First-principles data

PBE0-D3(BJ) predicts that the gas-phase reaction Ba(OtBu)2 → Ba(OH)(OtBu) + Me2C=CH2 (remark: not checked against measurements) has an activation enthalpy at 298 K (one step) of 250.8 kJ/mol and an activation entropy at 298 K and 1 bar (one step) of -8 J/(mol K).